Simulation summary

compound, system, functional, remark, C_Q (e²qQ/h) of ¹⁷O [MHz]
InGaZnO4 in the amorphous phase, "O atom (bonded to 2 In, 1 Ga and 1 Zn; 2.95 Å from the defect) at an O vacancy holding one H (charge -1; as H on metal; the missing O was bonded to 3 In and 1 Ga; nearest metals In at 2.1 Å, In at 2.3 Å, Ga at 2.4 Å, In at 2.6 Å and Ga at 3.7 Å)", HSE06 on r²SCAN geometries, "such values missed their lab check; a learned potential made the glass; metals trap two of the electrons, and in HSE06 such forms are almost never as stable as charge +1", 3.95